First-principles data

When a Ga atom (with a share of the trapped electrons; neighbours O at 1.86, 1.92 and 1.94 Å; nearest metal Ga at 2.41 Å; 2.48 Å from the defect) at interstitial H (charge -1; as a hydroxyl; nearest metals Ga at 2.5 Å, Ga at 2.6 Å, Ga at 2.6 Å, Ga at 2.7 Å and Ga at 3.0 Å) in amorphous Ga2O3 is calculated with HSE06 on r2SCAN geometries (remark: such values missed their lab check; a learned potential made the glass; metals trap two of the electrons, and in HSE06 such forms are almost never as stable as charge +1; the sign means little, as η is near 1), the C_Q (e²qQ/h) of ⁷¹Ga is 29.9 MHz and the asymmetry parameter η of the electric field gradient tensor is 0.90.

When an isolated pair of neutral Ar and Mo atoms (lowest electronic state found, spin-unrestricted) is calculated with scalar-relativistic r2SCAN, the excess of α over β electrons at an interatomic distance of 1.2 Å is 4, the excess of α over β electrons at an interatomic distance of 1.3 Å is 4, the excess of α over β electrons at an interatomic distance of 1.4 Å is 4, the excess of α over β electrons at an interatomic distance of 1.5 Å is 4, the excess of α over β electrons at an interatomic distance of 1.6 Å is 4 and the excess of α over β electrons at an interatomic distance of 1.8 Å is 4.

When P21/c ZrO2 co-doped with 6.25% Al and 6.25% Y on the cation sublattice, charge-compensated by vacancies on 3.12% of O sites (fully relaxed, single Zr28Al2Y2O62 SQS) is calculated with HSE06 on r2SCAN+rVV10 geometries (remark: not checked against measurements; a more distorted form of the stress-free polar phase is lower), the E − E_Pca2_1 is -65.1 meV per formula unit.

When a Co dopant on a Ga site (CoGa) in gallium(III) nitride (GaN) is calculated with HSE06 hybrid DFT (remark: this method missed its lab check on levels), the zero-phonon line for electron capture in charge state 0 is 1.75 eV, the Franck-Condon shift dFC for capture of an electron by a center of charge 0 is 0.50 eV, the mean energy of the phonons coupled to electron capture by a center of charge 0 is 77 meV, the S (Huang–Rhys, lower bound) for e⁻ capture at q = 0 is 6.4, the classical electron capture barrier ΔEb (initial charge 0) is 0.79 eV and the luminescence band maximum for radiative capture of an electron by the defect with charge 0 is 1.25 eV.